First-principles data

Q: What does PBEsol give for Bi(0001) surface (P6<sub>3</sub>/mmc) (10.4 Å slab) (remark: doubtful)?
A: The density of states within about 0.2 eV of the Fermi level is 0.405 states/eV per atom.

Q: What does r2SCAN give for the (11-20) surface of CsCaSbCl6 (P312) (3.5 Å film)?
A: The ionization energy is 6.84 eV.

Q: What does PBEsol give for Ag<sub>2</sub>CaS<sub>2</sub> (P-3m1)?
A: The energy of formation is -0.90 eV/atom.

Task: estimate the HSE06 result for ordered ZrIn<sub>0.5</sub>Al<sub>0.5</sub>(100) surface (I4/mmm) (8.6 Å slab) (remark: doubtful: it includes the strain energy of another functional's geometry).
Answer: surface energy 1.51 J/m2

Q: What does PBEsol give for a substitutional tungsten impurity at the vanadium site in BaHfO<sub>8</sub>V<sub>2</sub> (P-3m1) (1/6 substitution)?
A: The substitution energy is 2.05 eV.

Q: What does r2SCAN give for CaFe<sub>4</sub>O<sub>12</sub>Sr<sub>3</sub> (P4/mmm)?
A: The density of states within about 0.4 eV of the Fermi level is 0.177 states/eV per atom, the spin polarisation near the Fermi level is 5.10 % and the largest spin moment on one atom is 3.235 μB.

Task: estimate the HSE06+D3 result for a sheet of RhBr3 (C2/m) (1 layer).
Answer: calculated band gap 2.97 eV

Q: What does HSE06 give for AlGa<sub>2</sub>InP<sub>4</sub>(11-20) surface (P3m1) (7.8 Å slab)?
A: The calculated band gap is 2.47 eV.